First-principles data

| Compound | Space group | Functional | Remark | Energy of N2's fragments side by side in RPBE [eV] |
|---|---|---|---|---|
| CoNiAl₂(102) | P4/mmm | RPBE | on (102), next to Al, Co and Ni | 0.69 |